hcp aluminum [#194], (10-10)-oriented surface, 9.8 Å thin film
functional: DFT (PBEsol)
mean distance to the nearest neighbour: 2.808 Å
distance between the film's outermost nuclei: 8.022 Å
shortest distance between two atoms: 2.802 Å

monoclinic ordered W0.5Mo0.5Si2 [#11], germanium on the silicon site (next to 2 Mo, 5 Si and 3 W), on 1 of 16 sublattice sites
functional: DFT (PBEsol)
substitution energy: 0.72 eV

tetragonal Al2NiRu [#123], neutral nickel vacancy, 32-atom simulation cell, -3% equibiaxial strain parallel to (001)
functional: DFT (PBEsol)
mean outward shift of the defect site's first shell of neighbours: -0.040 Å
largest shift of a host atom: 0.052 Å

orthorhombic ordered CdBr0.5Cl1.5 [#42]
functional: RPBE+D3
remark: doubtful
hole mass (harmonic mean over directions): 1.287 m_e

monoclinic ordered WGe0.75Si1.25 [#8], neutral interstitial hydrogen atom, calculated in a cell of 36 atoms
functional: DFT (PBEsol)
largest shift of a host atom: 0.195 Å

tetragonal silver gallium sulfide, (110)-oriented surface, 6.0 Å thin film
functional: HSE06@PBE
electron affinity: 4.08 eV

hexagonal C2WZr [#187]
functional: DFT (PBEsol)
remark: without LO-TO splitting
highest zone-center phonon: 747 cm-1

SiO2 [P1], neutral Li interstitial, 24-atom cell
functional: DFT (PBEsol)
largest shift of a host atom: 0.169 Å

orthorhombic InNi2Sb [#31], (100)-oriented surface, 3.8 Å thin film
functional: DFT (PBEsol)
surface energy: 1.11 J/m2

tetragonal Co2NbNi [#123], zirconium on the niobium site, 12.5% Zr-doped
functional: DFT (PBEsol)
density of states within about 0.4 eV of the Fermi level: 0.753 states/eV per atom
net spin moment of the cell: 6.809 μB
largest spin moment on one atom: 0.489 μB

tetragonal CsF4H2K [#97]
functional: DFT (LDA)
remark: doubtful: the cell and its end members may not have kept one structure
energy of mixing from KHF2 and CsHF2 in the I4/mcm structure: 32.17 meV/atom

Janus PtSSe [P3m1], sheet, 2 layers
functional: PBE+D3(BJ)
cleavage energy: 0.71 J/m2